Crystal	Symmetry	Theory	Energy of mixing from ZrTi2 and ZrNb2 in the P-6m2 structure [meV/atom]
ZrTiNb	P-6m2	PET-OMAD-S (machine-learned potential)	1.435